With PET-OMAD-S (machine-learned potential), we obtain for P substituting for C in TiNb3CN3 (space group Pm-3m) (1 in 4) a substitutional energy of 1.51 eV.

With PBEsol, we obtain for Te at the Se position (Te_Se) (6-fold site) in rhombohedral barium magnesium yttrium selenide (Ba3MgY3Se8) (space group R-3m) (1 out of 16) a substitutional energy of 1.14 eV.

With PBEsol, we obtain for Si at the O position (Si_O) in ilmenite-type lithium metaniobate (1 out of 24) a substitutional energy of 7.15 eV.

With LDA, we obtain for Pd substituting for Cd in zinc-blende CdS (space group F-43m) (1 in 16) (remark: doubtful: it includes the strain energy of another functional's geometry) a substitutional energy of 2.40 eV.

Calculations on Zn at the Ge position (Zn_Ge) in rhombohedral strontium nickel germanide (Sr2NiGe) (space group R3m) (1 out of 7) with HSE06 yield a substitutional energy of 1.04 eV.

Calculations on Ca at the K position (Ca_K) in hexagonal potassium lanthanum oxide (KLaO2) (space group P63/mmc) (1 out of 8) with PBEsol yield a substitutional energy of 0.31 eV.

With r2SCAN, we obtain for Gd at the In position (Gd_In) (4-fold site) in tetragonal InTe (indium(II) telluride) (space group I4/mcm) (1 out of 16) a substitutional energy of -2.14 eV.

With SevenNet-l3i5 (machine-learned potential), we obtain for Sb at the Mg position (Sb_Mg) in cubic MgO2 (magnesium dioxide) (space group Pa-3) (1 out of 16) a substitutional energy of 3.66 eV.

With rev-vdW-DF2, we obtain for W at the Zr position (W_Zr) (site 1 of 2) in monoclinic hafnium zirconium niobium nitride (Hf2Zr2NbN5) (space group C2) (1 out of 6) (remark: doubtful: it includes the strain energy of another functional's geometry) a substitutional energy of 3.54 eV.

With PBEsol, we obtain for Bi at the Zn position (Bi_Zn) (site 1 of 3) in trigonal cadmium mercury zinc sulfide (CdHg2Zn3S6) (space group P3m1) (1 out of 12) a substitutional energy of 2.48 eV.

With PBEsol, we obtain for Ag at the Hg position (Ag_Hg) (site 1 of 2) in tetragonal lithium mercury aluminum selenide (LiHg2AlSe4) (space group I-4) (1 out of 10) (remark: doubtful) a substitutional energy of 1.05 eV.

With r2SCAN, we obtain for Mn substituting for Ni in Zr3IrNi2Zn3 (space group P-62m) (1 in 6) a substitutional energy of 1.71 eV.